Calculated properties

At the transition-state theory on r2SCAN+rVV10 level, the reaction [C4H7O2]* + Ru(EtCp)2 → EtCp* + [C4H7O2]Ru(EtCp)* (Ru(EtCp)2 = bis(ethylcyclopentadienyl)ruthenium) at a full inhibitor layer of butanoic acid (bound by nPrCOOH → C4H7O2* + ½ H2; 6.3 per nm²) on clean Ru(0001) surface (cell footprint 1.57 nm², gas pressure set to 10 Pa) (remark: not checked against measurements; a structure isn't fully relaxed; a surface atom is drawn up, over an unknown barrier; from a constrained structure, not a true saddle; with estimated vibrations) shows a log10 of the prefactor of the reaction from the adsorbed state in s⁻¹ at 250 °C of 12.8 and a decadic logarithm of the rate coefficient in s⁻¹ for reaction out of the adsorbed state at 250 °C of -94.7.